Calculated properties

Zr adatom on the mixed Si/Zr-terminated Zr2Si(211) surface (CuAl2 structure), non-reconstructed surface, lowest-γ termination by RPBE (remark: not checked against measurements; uses lower magnetic states in which it wasn't relaxed; this ideal face wouldn't be stable in equilibrium) -> effective formation energy at 300 °C relative to the stoichiometric bulk crystal 0.96 eV